Calculated properties

- gamma-Mg$_{17}$Al$_{12}$: r2SCAN net moment 0.00 μB per atom
- wurtzite HgSe (space group P63mc): PBEsol net moment 0.00 μB per atom